Calculated properties

r2SCAN meta-GGA predicts that Cr at the W position in MnWN2 (space group P63/mmc) (1 in every 8 substituted) (remark: doubtful: it includes the strain energy of another functional's geometry) has a substitution energy of 0.14 eV.
BEEF-vdW predicts that Sc2TaNbO8 (space group P2) has a median optical excitation energy of 6.847 eV.
Experiment gives undoped Mg2SiO4 (forsterite, olivine, Pnma) a band gap of 8.8 eV (approximate). r2SCAN meta-GGA gives Co at the Si position in Mg2SiO4 (dimagnesium silicate) (space group Cmc21) (1 in every 10 substituted) (remark: doubtful: the cell isn't fully relaxed) a calculated largest spacing between adjacent energy levels near the Fermi level of 2.930 eV and a calculated HOMO-LUMO energy gap ΔEHL of 0.577 eV.
Measurements on MnAl (τ, P4/mmm) find an ordered moment of 1.94 μB (for Mn). r²SCAN+rVV10 predicts that tau-manganese aluminum has a DOS near EF (about ±0.4 eV) of 0.515 states/eV per atom, an electron spin polarization in an energy window around EF of -41.36 % and a largest atomic spin magnetic moment of 2.828 Bohr magnetons.
DFT (PBEsol) gives SnGe3 (space group Imm2) a mean atomic volume of 25.6 Å³ per atom.
optB88-vdW gives Y8As4P3S (space group R-3m) a DOS near EF (about ±0.4 eV) of 0.170 states/eV per atom.
DFT (PBEsol) gives Ir2Co3Rh (space group Pmm2) (remark: doubtful) a net magnetization of 0.74 μB/atom.
BLYP predicts that Co substituting for Ru in Ba2LaRuO6 (space group P-1) (1 in 4) (remark: not the ground state; doubtful: the moment doesn't fit the electron count, so bands are partly filled on this k-mesh) has a net spin magnetic moment per cell of 10.19 Bohr magnetons and a largest atomic spin magnetic moment of 1.778 Bohr magnetons.
PBEsol+D3 gives neutral antisite P on the Ga sublattice (site 1 of 5) in Ga5AlNP5 (space group Pm) (24-site supercell, all Δμ = 0 relative to the elemental phases) (remark: doubtful: it includes the strain energy of another functional's geometry) a ΔEf of 2.34 eV.
rev-vdW-DF2 predicts that W at the Ge position in Hf3Ge2 (space group P4/mbm) (1 in every 12 substituted) (remark: doubtful: it includes the strain energy of another functional's geometry) has a substitution energy of 2.72 eV.
r2SCAN meta-GGA gives a neutral Cu-site vacancy in CuIrGeS4 (space group Imma) (28-site supercell, all Δμ = 0 relative to the elemental phases) a ΔEf of 1.21 eV.
DFT (PBEsol) gives the CoNi2(001) surface (space group I41/amd) (d_slab = 20.7 Å) a surface energy σ of 2.91 J/m².
DFT (PBEsol) predicts that the C14 TiCr2(10-10) surface (d_slab = 8.4 Å) has a surface energy σ of 3.08 J/m².
DFT-LDA predicts that Y2TeSe2 (space group C2/m) has a formation energy from the elements of -1.81 eV per atom.
r2SCAN meta-GGA predicts that the (100) surface of RbAuSe (space group Cmcm) (13.5 Å film) has a conduction band minimum below the vacuum level of 2.32 eV.
r2SCAN meta-GGA gives the Hf5In(10-10) surface (space group P-62m) (d_slab = 9.4 Å) a DOS near EF (about ±0.2 eV) of 1.080 states/eV per atom.
HSE06 hybrid DFT gives Zr substituting for Al in PdAl2 (space group Fm-3m) (1 in 16) (remark: doubtful: it includes the strain energy of another functional's geometry) a substitution energy of 0.83 eV.
r²SCAN+rVV10 gives a neutral Ir self-interstitial in Ir4Cu3O12 (space group Im-3) (38-site supercell, all Δμ = 0 relative to the elemental phases) a ΔEf of 3.03 eV.
DFT (PBEsol) gives Bi substituting for Sn (site 1 of 2) in NaLiSn2Br6 (space group R3) (1 in 6) a net spin magnetic moment per cell of 1 Bohr magnetons and a largest atomic spin magnetic moment of 0.338 Bohr magnetons.
DFT (PBEsol) predicts that a (110) thin film of YMnAu4 (thickness ≈ 8 Å, Cu substituted for the outermost Au) has a mean distance to the closest neighbouring atom of 2.657 Å, a vertical distance between the top and bottom atoms of 5.113 Å and a shortest interatomic distance between a substituted site and the remainder of the film of 2.521 Å.
LDA+U predicts that Se substituting for S in RbCrS2O8 (space group P-3) (1 in 6) has a net spin magnetic moment per cell of 9 Bohr magnetons and a largest atomic spin magnetic moment of 2.850 Bohr magnetons.
r²SCAN+SOC predicts that La6In2Al (space group P-62m) has a DOS near EF (about ±0.2 eV) of 1.245 states/eV per atom.
DFT (PBEsol) predicts that PtPd6Cd (space group P4/mmm) has a mean atomic volume of 15.0 Å³ per atom.
r²SCAN+rVV10 gives Ir substituting for Hg in HgO (space group P3221) (1 in 12) (remark: doubtful) a largest atomic spin magnetic moment of 0.605 Bohr magnetons.
DFT (PBEsol) gives Li3Hg2In3S8 (space group P-4) a formation energy from the elements of -0.76 eV per atom.
r2SCAN meta-GGA gives Se at the Br position in a sheet of ScBr3 (scandium(III) bromide) (doped with 4.17% selenium) a net spin magnetic moment per cell of 1 Bohr magnetons and a largest atomic spin magnetic moment of 0.647 Bohr magnetons.
In experiments on ZnTe (phase not stated), the ionisation energy is 5.76 eV (photothreshold). HISS predicts that a sheet of ZnTe (space group R-3m) (3 layers) has an IP of 5.82 eV.
r2SCAN meta-GGA predicts that neutral antisite Ta on the Hf sublattice in HfTaVC2 (space group R3m) (cell size N_atoms = 35) has an average outward movement of the atoms coordinating the defect site of -0.034 Å and a maximum displacement of a host atom from its unrelaxed position of 0.034 Å.
optB88-vdW gives Pd3PtP2Te6 (space group P-3m1) (remark: doubtful: it includes the strain energy of another functional's geometry) a ΔH_mix relative to Pd2PTe3 (P-3m1) and Pt2PTe3 (P-3m1) of 7.688 meV atom⁻¹.
MACE-MPA-0 (machine-learned potential) gives a neutral Ta-site vacancy in TaRuP (space group Pnma) (24-site supercell, all Δμ = 0 relative to the elemental phases) a ΔEf of 2.02 eV.
HSE06+D3(BJ) gives BiSF (space group Pnma) a calculated largest spacing between adjacent energy levels near the Fermi level of 2.716 eV and a calculated HOMO-LUMO energy gap ΔEHL of 2.716 eV.
r2SCAN meta-GGA predicts that a (11-20) film of Co2Ni7 (about 8 Å thick ({211} on the underlying cubic axes), with Cu for the outermost Ni) has a net magnetization of 0.87 μB/atom.